DFT results

## clean Ge(100)-p(2×2) with buckled dimers, surface Ge atom (bonded to 3 Ge, and to Cl of the adsorbate; 0.4 Å below the adsorbate-free surface's top heavy atom) beside reacted GeCl4 (split into Cl2Ge (on Ge) and 2 × Cl (on Ge)), 0.78 nm⁻² coverage
r2SCAN on r2SCAN+rVV10 geometries results
remark: other products may be lower
atoms-in-molecules (AIM) charge on Ge in the ground state: 0.41 e
Ge Bader charge (core-hole state, incl. hole charge): 0.18 e

## α-GaN, ($\mathrm{Ge_{Ga}}$ + $\mathrm{Li_{Ga}}$) complex, charge -1, atom: Ge with 4 N at 1.82 to 1.90 Å, part of the defect
r2SCAN results
QTAIM atomic charge of Ge in the ground state: 2.02 e

## ZrB$_{2}$ (P6/mmm), $\mathrm{Ge_{B}}$ defect
r2SCAN results
Bader charge on Ge: -0.82 e
Ge magnetic moment: 0 Bohr magnetons
relaxation volume: 10.9 Å³
minimum Ge-B distance: 2.01 angstrom

## HfN (Fm$\bar{3}$m), $\mathrm{Ge_{N}}$ defect
r2SCAN results
Bader charge on Ge: -1.82 e
Ge magnetic moment: 0 Bohr magnetons
relaxation volume: 15.5 Å³
minimum Ge-Hf distance: 2.43 angstrom

## non-crystalline SiO$_{2}$ carrying 4.1 OH per nm² of surface, Ge atom (in Cl2Ge; bonded to 2 Cl, and to 2 O of the surface) of the adsorbed product of the step O-H* + O-GeCl3* → (O)2GeCl2* + HCl (earlier: GeCl4 binds at O-H and loses Cl as HCl), 0.69 nm⁻² coverage
r2SCAN on r2SCAN+rVV10 geometries results
remark: one small patch, and a learned potential made the glass; the surface is metastable, as it has a lower form; the product may have lower forms
atoms-in-molecules (AIM) charge on Ge in the ground state: 2.24 e
Ge Bader charge (core-hole state, incl. hole charge): 2.42 e
screening electrons gained by the adsorbate with the core hole (Bader count, which overstates charge transfer): 0.33